Task: estimate the PBEsol on HSE06 geometries result for a magnesium–scandium defect pair (Mg_Si–Sc_Si) in 4H-SiC (4H polytype, charge 0, spin 3/2, on the hexagonal site of Si and the quasi-cubic site of Si, about Cs symmetry, nucleus: Si with 4 C at 1.82 to 1.89 Å, 1.82 Å from the atom with the most spin, mean of 2 alike) (remark: the ground state is unsure).
Answer: integrated spin magnetization in the atom's Voronoi volume 0.011 electrons

Q: What does r²SCAN give for Si-doped AlAs (F-43m, 3.4×10²⁰ cm⁻³, 1.56% of As sites substituted) (neutral dopants arranged periodically, fixed undoped r2SCAN cell, without spin-orbit interaction) (remark: not checked against measurements)?
A: The calculated band gap of the pristine host is 1.808 eV.

Q: What does HSE06 give for a germanium–selenium defect pair (Ge_Si–Se_Si) in c-Si (charge +1, spin 1/2, about C3v symmetry, nucleus: Se with 3 Si at 2.49 to 2.51 Å and 1 Ge at 2.66 Å, part of the defect, 2.66 Å from the atom with the most spin) (remark: probably depends on the cell's size)?
A: The integrated spin magnetization in the atom's Voronoi volume is 0.026 electrons, the net s-electron spin within the atom's projector augmented-wave sphere is 0.050 electrons, the integrated p spin density inside the atomic PAW sphere is -0.027 electrons and the integrated d spin density inside the atomic PAW sphere is 0.001 electrons.

Q: What does r2SCAN ΔSCF on r2SCAN+rVV10 geometries give for a Cl atom (bonded to Hf) of intact adsorbed HfCl4 on hydroxylated anatase TiO2(001) at a terminal OH coverage of 4.7 nm⁻² (θ = 0.78 nm⁻²) (remark: not checked against measurements; the real surface's full reconstruction is left out)?
A: The Cl 2p3/2 binding energy minus that of Cl bonded to Hf in gaseous HfCl4 is -1.99 eV, the initial-state term of ΔE_B(Cl 2p3/2) relative to Cl attached to Hf in HfCl4 gas is -0.79 eV and the core-hole screening part of the Cl 2p3/2 CLS relative to Cl bonded to Hf in an isolated HfCl4 molecule is -1.20 eV.

Task: estimate the r²SCAN result for (V_O + H) near the interface of amorphous SiO2 with overlying monoclinic HfO2(001) (m-HfO2 side of interface 1, defect-interface separation 1.5 Å) (remark: one site in one model; a metastable level in HSE06; the same calculation in HSE06 missed its lab check).
Answer: ε(+1/0) − E_VBM (monoclinic HfO2) 3.96 eV

Q: What does rev-vdW-DF2 give for the band of the bend of OH bonded to two Al and Zn (the 2nd highest in wavenumber of 3 such; one mode per cell) at the reacting site after the step O-SiMe3* + ZnEt2 → O-ZnEt* + SiMe3Et (earlier: SiMe3(NMe2) binds at O-H and loses NMe2 as HNMe2) on hydroxylated α-Al2O3(0001), with 15.3 bridging OH per nm² (1.4 nm² cell) (remark: such values missed their lab check in r2SCAN+rVV10; the product may have lower forms)?
A: The harmonic normal-mode frequency is 1012 cm⁻¹.

Q: What does RPBE give for S diffusion along the Σ5 (310)[001] symmetric tilt grain boundary in fcc Au (remark: the same calculation in r2SCAN missed its lab check; may depend on the cell's width)?
A: The migration energy of the substitutional sulfur–gold vacancy complex along [1-30] is 0.58 eV.

Q: What does r2SCAN+rVV10 on rescaled r2SCAN geometries give for helium trapped by the titanium vacancy in TiAl3 (I4/mmm) (remark: not checked against measurements)?
A: The log₁₀(N_vac/N_host) for a trapped He fraction of 0.5 at T = 100 °C is -35.0, the log₁₀(N_vac/N_host) for a trapped He fraction of 0.5 at T = 400 °C is -19.7 and the log₁₀(N_vac/N_host) for a trapped He fraction of 0.5 at T = 800 °C is -12.6.

Q: What does LAK on r2SCAN geometries give for an In atom (bonded to 6 O at 2.10 to 2.47 Å) in a-InGaZnO (In:Ga:Zn = 1:4:1) (quenched structure 8, no defects) (remark: such values missed their lab check, which had only other elements; a learned potential made the glass)?
A: The ¹¹⁵In NMR quadrupolar coupling parameter C_Q is 159 MHz.

Q: What does r2SCAN on HSE06 geometries give for a scandium–vacancy defect pair (Sc_Hf–v_O) in monoclinic HfO2 (charge 0, spin 1/2, on the O site with 3 Hf at a mean 2.08 Å, about C1 symmetry, nucleus: Hf with 7 O at 2.05 to 2.25 Å, 3.38 Å from the atom with the most spin) (remark: hardly checked against measurements for such a metal; the orbital term is left out, and may be large; the isotropic part lacks core polarization)?
A: The ¹⁷⁷Hf isotropic hyperfine parameter a_iso is 16.0 MHz and the ¹⁷⁷Hf dipolar HFC A_dip (A∥ = A_iso + 2A_dip) is 0.41 MHz.

Task: estimate the harmonic transition-state theory on rev-vdW-DF2 result for CH3CH2OH* → CH2CH2OH* + H* on Ru(0001) already carrying 2.9 × 10¹⁴ CH2CHCH2/cm² (surface cell area 1.02 nm²) (remark: this method missed its lab check on clean surfaces' barriers).
Answer: log10 of the forward rate constant in s⁻¹ at 200 °C 4.0, log10 of the forward rate constant in s⁻¹ at 300 °C 5.3, log10 of the forward rate constant in s⁻¹ at 400 °C 6.3 and log10 of the reverse reaction rate per site in s⁻¹ at unit coverages and 300 °C 4.1

Task: estimate the r2SCAN on HSE06 geometries result for a boron–cadmium defect pair (B_Ga–Cd_Ga) in wurtzite GaN (charge 0, spin 1/2, about C1 symmetry, nucleus: N with 1 B at 1.65 Å and 3 Ga at 2.00 to 2.01 Å, 2.51 Å from the atom with the most spin).
Answer: C_Q(¹⁴N) 0.98 MHz and integrated spin magnetization in the atom's Voronoi volume 0.084 electrons

Task: estimate the LAK on r2SCAN geometries result for a Ga atom (bonded to 5 O at 1.86 to 2.11 Å) in amorphous ternary oxide containing gallium and zinc in a mole ratio of 1 to 1 (quenched structure 7, no defects) (remark: such values missed their lab check; a learned potential made the glass).
Answer: ⁷¹Ga NMR quadrupolar coupling parameter C_Q 16.8 MHz

Task: estimate the DD-r2SCAN result for an aluminum–zirconium defect pair (Al_Si–Zr_Si) in α-quartz SiO2 (P3221) (net magnetization 1 μB (q = 0), 0 μB (q = -1)) (remark: the pair isn't bound at some charges).
Answer: (0/−1) acceptor level above the valence band 3.38 eV and (0/−1) acceptor level below the conduction band 7.20 eV

Task: estimate the rev-vdW-DF2 result for the reaction [RhCl(PF3)2]2(g) → 2 Rh(s) + 4 PF3(g) + Cl2(g) (remark: this method missed its lab check, putting depositions too far uphill).
Answer: free energy of reaction, ΔG_r, at 300 °C and a partial pressure of 1 bar for each gas -0.14 eV

Q: What does rev-vdW-DF2 give for the adsorbate cyclo[C(CC)CCCHCH] on a RuAl(110) slab with Al and Ru both in the terminating layer?
A: The shortest C–Ru bond length between adsorbate and surface is 1.98 Å, the shortest C–Al bond length between adsorbate and surface is 2.03 Å, the longest C-C bond length in the adsorbate is 1.47 Å and the adsorbate C–H bond length is 1.09 Å.

Task: estimate the rev-vdW-DF2 result for HBr/RuO2(110), clean surface (coverage 0.85 per nm², reacted: split into Br (on Ru) and H (on O), 1 Br-H bond opened).
Answer: shortest bond from adsorbate Br to surface Ru 2.49 Å

Task: estimate the r2SCAN+rVV10 result for a surface Cu atom (bonded to 8 Cu, and to Si of the adsorbate; level with the adsorbate-free surface's top heavy atom) beside reacted SiH2I2 (split into SiH2 (on Cu) and 2 × I (on Cu)) on pristine copper (100) substrate (θ = 0.99 nm⁻²) (remark: other products may be lower).
Answer: smallest bond length d(Cu–Cu) 2.49 Å, longest Cu-Cu bond distance 2.53 Å and substrate–adsorbate bond distance d(Cu–Si) 2.33 Å

Task: estimate the r2SCAN + Landauer transport result for Sn substituting for Ti at the (131) twin boundary in C54 TiSi2 (2.74 solute atoms per nm², with a the shortest axis and c the longest) (remark: this method missed its lab check on pure metals' clean boundaries; the solute changed the boundary's structure; may not be converged).
Answer: ΔRA relative to the clean boundary 0.31 fΩ m², RA 2.25 fΩ m², average reflection probability R 58.4 % and specific Landauer conductance (per unit area) 0.2594 ×10¹⁵ S/m²

Task: estimate the LAK on r2SCAN geometries result for an In atom (bonded to 6 O at 2.12 to 2.33 Å) in amorphous ternary oxide containing indium and zinc in a mole ratio of 1 to 2 (quenched structure 7, no defects) (remark: such values missed their lab check, which had only other elements; a learned potential made the glass).
Answer: ¹¹⁵In NMR quadrupolar coupling parameter C_Q -130 MHz

Q: What does PBEsol on r2SCAN geometries give for interstitial Rh in amorphous Hf2Si2O5N2 (-1 charge state, Fermi level at the middle of the gap, averaged over supercells using the most stable site in each) (remark: not checked against measurements; a learned potential made the glass)?
A: The solution energy with respect to elemental bulk Rh is 2.18 eV and the solution energy relative to an isolated Rh atom is -4.49 eV.

Task: estimate the r2SCAN molecular dynamics result for the recoil ejection of H from the surface of AlN(10-10), with one OH on each top Al and one H on each top N (kick along the outward normal to the H atom, which has 1 H-O bond to the surface and is outermost, 0.93 nm² cell at 0 K) (remark: not checked against measurements; from the kinematics of one elastic head-on hit from behind, so not a sputtering threshold).
Answer: min. He ion impact energy for threshold recoil 9.73 eV, min. Ne ion impact energy for threshold recoil 34.5 eV, min. Ar ion impact energy for threshold recoil 65.1 eV, min. Kr ion impact energy for threshold recoil 133 eV, min. Xe ion impact energy for threshold recoil 207 eV and knock-on threshold (incident electron energy) 2.87 keV

Q: What does PBEsol give for polar orthorhombic (Pca21) Hf0.5Zr0.5O2 with Zn on 3.12% of the cation sites and compensating vacancies on 1.56% of the O sites (Zr16Hf15ZnO63 SQS (one configuration), (001) film strained biaxially by -2%, collective polarization reversal, anions crossing the cation planes, Pbcm-mediated) (remark: the same calculation in r2SCAN+rVV10 missed its lab check; real films switch at far lower fields)?
A: The intrinsic coercive field for forward switching, from the steepest slope of the energy path is 17.9 MV/cm and the E_c,int from the path's maximum slope, backward direction is 18.5 MV/cm.

Q: What does HSE06 ΔSCF give for a Si atom (bonded to 1 O at 1.59 Å and 3 Si at 2.35 to 2.36 Å; bonded to the added O; 0.9 Å into the Si from the interface) at a Si dangling bond (backed by three Si, a model of the Pb1 centre) with added O (charge -1; 0.2 Å into the Si from the interface) in a stack of Si(001)–Si4O5N2 interface (remark: atoms' shifts narrowly missed their lab check; one small model of the interface; the frozen core made Si's shifts 12% too large in test molecules)?
A: The Si 2p BE shift (zero at the mean line inside defect-free Si) is 0.00 eV.

Task: estimate the r2SCAN with a full core hole result for an O atom (neighbours In at 2.05 Å (which has 6 O), In at 2.09 Å (5 O), In at 2.13 Å (6 O), In at 2.45 Å (6 O)) in amorphous In-Zn oxide (In:Zn = 2:1) (defect-free, quenched sample 3, 1 eV broadening, energy scale calibrated to ZnO's measured peak) (remark: not checked against measurements; a learned potential made the glass).
Answer: O K-edge absorption intensity at the top of peak 1 of 4 (as a cross section) 1.02 Mb, maximum cross-section σ_max of O K-edge absorption peak 2 of 4 0.76 Mb, peak absorption cross section σ_peak at the oxygen K edge (3rd peak out of 4) 0.90 Mb and O K-edge XAS peak cross-section (peak 4 of 4) 0.35 Mb

Task: estimate the r2SCAN-D4/SMD//B3LYP-D4 result for HF2⁻-mediated Si–N bond scission in the SiBN model cluster SiF3-NHBH2 in water (3 extra explicit H2O, [etchant] = 1 M, associative pathway) (remark: this method missed its lab check; ωB97M-V's Si-N barriers are far below those from measured etch rates).
Answer: Gibbs energy of activation at 25 °C taken as the largest increase from the reactants or any preceding minimum 48.5 kJ mol⁻¹ and decadic logarithm of the Eyring–Polanyi rate per bond in s⁻¹ at 25 °C with etchant at 1 mol dm⁻³ 4.3

Q: What does LDA on PBEsol geometries give for randomly placed Zn atoms on Al sites in Al3Sc (Pm-3m) (2.9 per 100 lattice sites, or 4% of the Al sites)?
A: The electronic density of states at the Fermi energy, N(E_F) is 0.31 states/(eV atom).

Task: estimate the optB88-vdW//rev-vdW-DF2 result for the reaction Mo((CH3)3CN)2Cl2* → Mo(CH3C(CH2)(CH3)N)((CH3)3CN)Cl2* + H* on Mo(110) precovered with 2.3 (CH3)3CN per nm² (1.75 nm² cell) (remark: the same calculation in rev-vdW-DF2 missed its lab check on clean surfaces' barriers; it may split as it lands).
Answer: activation energy from the adsorbed reactant 0.75 eV

Task: estimate the HSE06 at r2SCAN's lattice result for a nitrogen-for-oxygen substitution (N_O) in cubic Sc2O3 (Ia-3) (charge state +4, C1 symmetry).
Answer: average distance between the defect N atom and 2 neighboring O atoms 1.344 Å

Q: What does rev-vdW-DF2 give for SiH3N(CH3)2 on Si-terminated tetragonal WSi2(112) with 6.4 preadsorbed Br atoms per nm² (surface cell area 1.24 nm²) (remark: the surface itself rearranges; the layer has a lower arrangement that the search missed)?
A: The adsorbate C–N bond length is 1.45 Å, the adsorbate N–Si bond length is 1.73 Å and the longest Si-H bond length in the adsorbate is 1.51 Å.

Q: What does r2SCAN with a full core hole give for an O atom (neighbours Ga at 1.91 Å (which has 4 O), Ga at 1.92 Å (5 O), In at 2.18 Å (6 O); 3.41 Å from the defect) at an O vacancy (charge +2; the missing O was bonded to 4 In; nearest metals In at 2.0 Å, In at 2.2 Å, In at 2.5 Å, Ga at 3.2 Å and In at 3.5 Å) in amorphous In-Ga oxide (In:Ga = 1:2) (1 eV broadening, energy scale calibrated to ZnO's measured peak) (remark: not checked against measurements; a learned potential made the glass; includes a lasting rearrangement of the glass)?
A: The O K-edge absorption intensity at the top of peak 1 of 2 (as a cross section) is 1.16 Mb and the maximum cross-section σ_max of O K-edge absorption peak 2 of 2 is 0.36 Mb.

Q: What does ωB97M-V/C-PCM//B3LYP-D4 give for the bond-cleaving attack of HF, accompanied by H3PO4, on the Si–N bond of the Si3N4 cluster model Si(NH2)3-N(SiH3)2 in water (explicit solvation by 3 extra waters, 1 molar etchant in preassociated form, associative channel) (remark: this method missed its lab check; in ωB97M-V/SMD it lies below a neighboring minimum, so is no barrier from that side)?
A: The ΔG(TS6) vs. separated reactants, H transfer, T = 25 °C is -53.3 kJ mol⁻¹.